Calculated properties

We ran DFT (PBEsol) on cubic ScRhCu4 [F-43m] and found that its intraband plasma frequency ωp (isotropic average) is 3.815 eV, its orientation-averaged ρλ product is 12.65 10⁻¹⁶ Ω m², its Poisson's ratio (Voigt–Reuss–Hill average) is 0.329, its vL (polycrystal) is 5.361 km/s, its S-wave velocity of the polycrystalline material is 2.707 km/s and its Debye temperature from elastic constants is 384.4 K.